{"compound": "interstitial C near the polar-face SiO2/4H-SiC interfaces, model 3", "system": "3.6 Å into the 4H-SiC from interface 2, the C face, (000-1), of 4H-SiC against SiO2, bonded to 1 C + 3 Si at charge +2, bonded to 1 C + 3 Si at charge -2", "method": "DFT-r2SCAN", "remark": "one site in one model; includes a wider rearrangement of the stack; its depth differs with its charge; the same calculation in HSE06 missed its lab check", "position of the 0/-1 charge transition level relative to the valence-band maximum of 4H-SiC [eV]": 1.24}